formula & space group & system & functional & remark & adsorption energy ΔE$_{ads}$ of H$_{2}$O dissociated into neighboring fragments, calculated with r2SCAN [eV] \\
\hline
L12 Pd$_{3}$Ni(111) surface & - & - & DFT-r2SCAN & on (111), next to Ni and Pd & -0.32 \\
AlCo$_{2}$Fe$_{2}$(01$\bar{1}$5) surface & R$\bar{3}$m, rhombohedral & - & DFT-r2SCAN & on (01−15), next to Co and Fe & -1.56 \\
MnVB$_{3}$(010) surface & Cmcm, orthorhombic & - & DFT-r2SCAN & on (010), next to Mn & -0.67 \\
Zr3N2 & R-3m & (01-15) surface & DFT-r2SCAN & on (01−15), next to Zr & -2.42 \\
YFe4Al8 & I4/mmm & (110) surface & DFT-r2SCAN & on the Fe side of (110), nearest to Fe & -2.04 \\
TaNbC2 & R-3m & (10-14) surface & DFT-r2SCAN & on (10−14), O next to Ta, H to C & -0.57 \\
RuNbTa$_{2}$(110) surface & Fm$\bar{3}$m, cubic & - & DFT-r2SCAN & on (110), next to Nb and Ta & -2.68 \\
Ni3PtSi4 & P21/m & (012) surface & DFT-r2SCAN & on (012), O next to Si, H to Ni and Pt & -1.46 \\
tau-Co$_{20}$Ti$_{3}$B$_{6}$(111) surface & - & - & DFT-r2SCAN & on the TiB3 side of (111), O next to Ti, H to B and Co & -1.88 \\
CeRuAsN & P4/nmm & (001) surface & DFT-r2SCAN & on the Ce side of (001), O next to Ce, H to N & -1.52 \\
Mo$_{2}$Nb$_{6}$Hf(310) surface & C2/m, monoclinic & - & DFT-r2SCAN & on (310), O next to Hf and Nb, H to Mo and Nb & -3.13 \\
TiTaN & P4/nmm & (001) surface & DFT-r2SCAN & on (001), O next to Ti, H to N & -0.29 \\
Mo$_{2}$TaTi$_{2}$(11$\bar{2}$0) surface & R$\bar{3}$m, rhombohedral & - & DFT-r2SCAN & on (11−20), O next to Ta and Ti, H to Mo, Ta and Ti & -3.52 \\
InRhSb(110) surface & F$\bar{4}$3m, cubic & - & DFT-r2SCAN & on (110), O next to In and Rh, H to Rh & -0.36 \\
AlFe$_{3}$Sc$_{2}$(0001) surface & P6$_{3}$/mmc, hexagonal & - & DFT-r2SCAN & on (0001), O next to Al and Sc, H to Fe & -2.90 \\
MgHf3N4 & Cmmm & (100) surface & DFT-r2SCAN & on the MgHfN2 side of (100), O next to Hf, H to N & -1.32 \\
TiZr$_{2}$N(103) surface & Immm, orthorhombic & - & DFT-r2SCAN & on (103), O next to Zr, H to Ti and Zr & -3.47 \\
Pd$_{5}$TiSi(112) surface & P4/mmm, tetragonal & - & DFT-r2SCAN & on (112), O next to Ti, H to Pd & -1.88 \\
MoHfN(001) surface & P4/nmm, tetragonal & - & DFT-r2SCAN & on (001), O next to Hf, H to N & -0.61 \\
MAX-phase InZr$_{2}$N(0001) surface & - & - & DFT-r2SCAN & on the Zr side of (0001), next to Zr & -3.65 \\
La$_{5}$Sb$_{3}$(0001) surface & P6$_{3}$/mcm, hexagonal & - & DFT-r2SCAN & on the LaSb side of (0001), nearest to La & -3.71 \\
Pd12PtCu6 & R-3 & (0001) surface & DFT-r2SCAN & on (0001), next to Cu and Pd & -0.46 \\